crystal & case & functional & remark & result \\
\hline
gaseous TiOCl & name: chlorooxotitanium & ωB97X-D3(BJ) & - & distance between the titanium and oxygen atoms 1.608 Å; distance between the titanium and chlorine atoms 2.305 Å; angle between the Ti–Cl and Ti–O bonds 137 degrees \\
TS2 for Ti–O cleavage in Ti(OH)$_3$-OTi(OH)$_3$ (TiO$_2$ cluster model) by Cl⁻ in water & 3 further explicit waters, etchant at 1 mol/L, a path on which the metal first binds the new group; at this point: Ti-O breaks & B3LYP-D4/C-PCM & - & internuclear distance of the scissile Ti–O bond to the leaving group 2.732 Å; modulus of the imaginary frequency ω$_i$ 72 1/cm \\
gas-phase protolysis Ti(N(CH3)2)4 + CH3OH → Ti(N(CH3)2)3(CH3O) + HN(CH3)2 & - & ωB97X-D3(BJ) & - & r_Ti–O (new bond in product 1) 1.82 Å; Ti–O Mayer bond order in the first product (new bond) 0.89; q_Ti (Hirshfeld, product 1) 0.53 e; interatomic distance R(H-N) of the newly created bond in the second product 1.01 Å; Mayer bond order between the newly bonded H and N atoms in the second product 0.98 \\
gaseous Ti(OiPr) & name: isopropoxotitanium & ωB97X-D3(BJ) & a ground state's spin is unsure & distance between the titanium and oxygen atoms 1.827 Å \\
fourth transition state in the aqueous cleavage of the Ti-O bond of Ti(OH)3-OSi(OH)3 (a cluster model of a silicate of Ti) by HF2⁻ & 3 further explicit waters, etchant at 1 mol/L, a path on which the metal first binds the new group; at this point: Ti-O breaks & B3LYP-D4/C-PCM & - & internuclear distance of the scissile Ti–O bond to the leaving group 3.242 Å; modulus of the imaginary frequency ω$_i$ 41 1/cm \\
gaseous Ti(OSiMe3)4 & - & PBE0-D3(BJ) & - & Ti-O bond length (central atom to ligand) 1.794 Å; IAO partial charge of the central Ti atom 1.55 e; q(Ti) of the central atom from Bader analysis 2.36 e \\
intermediate 2 of the aqueous Ti(OH)$_3$-OTi(OH)$_3$ + HCl reaction (Ti-O bond breaking, cluster model of TiO$_2$) & 3 further explicit waters, etchant at 1 mol/L, its parts already together, a path on which the metal first binds the new group; at this point: with the bond whole and a new group other than water on the metal & B3LYP-D4/C-PCM & - & internuclear distance of the scissile Ti–O bond to the leaving group 2.093 Å; interatomic distance between Ti and Cl in the new bond 2.376 Å; angle of the new bond relative to the bond to the leaving group 83 degrees \\
gaseous Ti(OH)⁻ & triplet, anion of: hydroxotitanium & ωB97X-D3(BJ) & - & distance between the titanium and oxygen atoms 1.911 Å \\
gaseous TiO⁺ & doublet, cation of: titanium monoxide & ωB97X-D3(BJ) & - & distance between the titanium and oxygen atoms 1.555 Å \\
the first intermediate in the aqueous cleavage of the Ti-O bond of Ti(OH)3-OTi(OH)3 (a cluster model of TiO2) by HF2⁻ with NH4⁺ & 3 further explicit waters, etchant at 1 mol/L, its parts already together, a path on which the metal first binds the new group; at this point: with the bond whole and a new group other than water on the metal & B3LYP-D4/C-PCM & - & internuclear distance of the scissile Ti–O bond to the leaving group 1.819 Å; interatomic distance between Ti and F in the new bond 1.845 Å; angle of the new bond relative to the bond to the leaving group 132 degrees \\
second transition state in the aqueous cleavage of the Ti-O bond of Ti(OH)3-OSi(OH)3 (a cluster model of a silicate of Ti) by HCl & 3 further explicit waters, etchant at 1 mol/L, its parts already together, a path on which the metal first binds the new group; at this point: H transfer & B3LYP-D4/C-PCM & - & internuclear distance of the scissile Ti–O bond to the leaving group 2.034 Å; modulus of the imaginary frequency ω$_i$ 409 1/cm \\
intermediate 1 in the scission of the Ti-O bond of TiO$_2$ (cluster model Ti(OH)$_3$-OTi(OH)$_3$) by H$_3$PO$_4$ in an aqueous medium & 3 further explicit waters, etchant at 1 mol/L, a path on which the metal first binds the new group; at this point: with the bond whole and a new group other than water on the metal & B3LYP-D4/C-PCM & - & internuclear distance of the scissile Ti–O bond to the leaving group 1.917 Å \\